compound; space group; theory; mean atomic volume [Å³ per atom]
Bi2 Mn2 S5; R-3m; DFT-r2SCAN; 25.0